DFT results

## Y4N2Te3 (100) [P2_1/c, no. 14], terminated by Te over Te and Y
r2SCAN+rVV10 results
surface energy γ: 0.68 J/m2

## yttrium niobate (YNbO4) [C2/m, no. 12], yttrium vacancy (VY)
HSE06 results
remark: further charges may be stable; By its imaginary polar vibration the perfect crystal would distort at 0 K, and these numbers are for the undistorted form
ε(+2/+3) − Ev: 0.29 eV
Ec − ε(+2/+3): 4.58 eV
ε(+1/+2) − Ev: 1.37 eV
Ec − ε(+1/+2): 3.50 eV
ε(-3/+1) − Ev: 1.78 eV
Ec − ε(-3/+1): 3.09 eV

## LaIrSi [P213], (100) surface, ending in Si over La
r2SCAN results
mean in-plane tensile surface stress: 1.1 N/m

## vanadium pentoxide (V2O5) [Cc, no. 9], hydrogen interstitial (H(i))
r2SCAN with HSE06 band edges results
remark: further charges may be stable
ZPL energy for hole capture by the 0 charge state: 2.60 eV
E_rel (h⁺ capture at q = 0): 0.64 eV
average phonon energy for hole capture in charge state 0: 98 meV
Huang–Rhys factor (lower bound) for hole capture in the 0 charge state: 6.5
ΔEb (classical, nonradiative hole capture, q = 0): 1.51 eV
free-to-bound emission peak (radiative hole capture, initial q = 0): 1.96 eV

## zirconium triselenide (ZrSe3) [Cmcm, no. 63], (130)-oriented surface, terminated by Se over Se (out of ZrSe), Zr (out of ZrSe), Se and Se, from the bulk band edges
r2SCAN+rVV10 results
ionisation energy: 5.33 eV

## barium zirconate (BaZrO3) [I4/mcm, no. 140], hydrogen interstitial (H(i))
r2SCAN with HSE06 band edges results
ε(-1/+1) − Ev: 3.90 eV
Ec − ε(-1/+1): 0.80 eV

## Ti5NbC5 (20-1) [C2/m, no. 12], terminated by Ti3C2 over Ti and, on the other side, terminated by Ti over NbC3
r2SCAN results
γ_avg: 2.01 J/m2
isotropic part of the mean tensile surface stress: 3.5 N/m

## ZrNiGa2 [I4mm], (100) surface, ending in ZrNi over 2 Zr
r2SCAN results
shift of the outer Zr atoms toward the vacuum, relative to the slab midplane: -0.29 angstrom
shift of the outer Ni atoms toward the vacuum, relative to the slab midplane: -0.17 angstrom

## Ca3Cu2Zn2As4 [P-3m1, no. 164], calcium-on-zinc antisite defect (CaZn), under the most favorable growth conditions for the defect
r2SCAN with HSE06 band edges results
defect formation energy at mid-gap: 1.07 eV

## Ge0.5Sn0.5Se [Pnma, no. 62], random mixed crystal
r2SCAN+rVV10 results
mean first-shell distance R for Ge–Se pairs: 2.57 angstrom
mean first-shell distance R for Sn–Se pairs: 2.76 angstrom

## MgHgCd2Se4 [I-42m, no. 121], iron-on-magnesium substitution (FeMg)
r2SCAN+rVV10 with HSE06 band edges results
full width at half maximum of the emission band at 300 K for hole capture at charge 0: 0.26 eV

## Ba2SmOsO6 (100) [Fm-3m, no. 225], terminated by O over 2 Ba, from the bulk band edges
r2SCAN results
remark: 4f levels left out
CBM depth below vacuum: 2.12 eV